DFT results

When BaPdGe (No. 198) is calculated with r²SCAN, from the Fermi surface, the mean free-carrier plasma frequency ω_pl is 2.15 eV.